Computed values

| Formula | Space group | Functional | Result |
|---|---|---|---|
| Ba<sub>2</sub>ZrTiO<sub>6</sub> | Fm-3m | r2SCAN | density of states effective mass for electrons 2.7 m0; effective density of states for electrons at T = 300 K 1.1e+20 cm^-3; E<sub>CB2</sub> − E<sub>CB1</sub> 0.00 eV; effective mass of a hole (m*<sub>h</sub>) 2.0 m0; valence-band density-of-states effective mass 6.8 m0; effective valence band density of states (300 K) 4.4e+20 cm^-3 |
| C8H12N2NiO4S2 | P21 | r²SCAN+rVV10 | density of states effective mass for electrons 15 m0; effective density of states for electrons at T = 300 K 1.5e+21 cm^-3; ΔE to next CB (same spin) 0.00 eV; energy separation to the opposite-spin conduction band minimum 0.57 eV; effective mass of a hole (m*<sub>h</sub>) 4.7 m0; hole mass m<sub>h</sub> along the layers 5.9 m0 |
| Ca<sub>4</sub>Ti<sub>3</sub>SnSi<sub>4</sub>O<sub>20</sub> | P-1 | r2SCAN | density of states effective mass for electrons 7.3 m0; effective density of states for electrons at T = 300 K 5e+20 cm^-3; E<sub>CB2</sub> − E<sub>CB1</sub> 0.01 eV; effective mass of a hole (m*<sub>h</sub>) 4.9 m0; valence-band density-of-states effective mass 8.3 m0; effective valence band density of states (300 K) 6e+20 cm^-3 |
| K2CeSi3O9 | P63/m | r2SCAN | density of states effective mass for electrons 41 m0; effective density of states for electrons at T = 300 K 6.5e+21 cm^-3; E<sub>CB2</sub> − E<sub>CB1</sub> 0.00 eV; effective mass of a hole (m*<sub>h</sub>) 4.1 m0; valence-band density-of-states effective mass 9.3 m0; effective valence band density of states (300 K) 7.1e+20 cm^-3 |
| SiC6N4H8F6 | Cmmm | r²SCAN+rVV10 | density of states effective mass for electrons 4.6 m0; effective density of states for electrons at T = 300 K 2.5e+20 cm^-3; E<sub>CB2</sub> − E<sub>CB1</sub> 0.90 eV; effective mass of a hole (m*<sub>h</sub>) 1.6 m0; valence-band density-of-states effective mass 3.3 m0; effective valence band density of states (300 K) 1.5e+20 cm^-3 |
| Cs<sub>2</sub>PuCl<sub>4</sub>F<sub>2</sub> | C2/m | r²SCAN+rVV10 | density of states effective mass for electrons 16 m0; effective density of states for electrons at T = 300 K 1.6e+21 cm^-3; ΔE to next CB (same spin) 0.12 eV; energy separation to the opposite-spin conduction band minimum 1.23 eV; effective mass of a hole (m*<sub>h</sub>) 13 m0; valence-band density-of-states effective mass 13 m0 |
| CsRbNpCl6 | P-31c | r²SCAN+rVV10 | density of states effective mass for electrons 21 m0; effective density of states for electrons at T = 300 K 2.4e+21 cm^-3; ΔE to next CB (same spin) 0.00 eV; energy separation to the opposite-spin conduction band minimum 0.48 eV; effective mass of a hole (m*<sub>h</sub>) 35 m0; valence-band density-of-states effective mass 17 m0 |
| C11H18N2Sn | P-1 | r²SCAN+rVV10 | density of states effective mass for electrons 4.9 m0; effective density of states for electrons at T = 300 K 2.7e+20 cm^-3; E<sub>CB2</sub> − E<sub>CB1</sub> 0.02 eV; effective mass of a hole (m*<sub>h</sub>) 7.6 m0; valence-band density-of-states effective mass 11 m0; effective valence band density of states (300 K) 8.7e+20 cm^-3 |